{"formula": "Mo9Ge", "sg": "I4_1/a, tetragonal", "xc": "r2SCAN", "theoretical band gap [eV]": 0.00}
{"formula": "GaAu3", "sg": "I-4, tetragonal", "case": "without spin polarization", "xc": "r2SCAN", "theoretical band gap [eV]": 0.00}
{"formula": "AlNbMoO7", "sg": "P21", "xc": "HSE06+D3", "theoretical band gap [eV]": 3.66}
{"formula": "W2O2I3", "sg": "C2/m, monoclinic", "case": "without spin polarization", "xc": "r2SCAN+rVV10", "theoretical band gap [eV]": 0.00}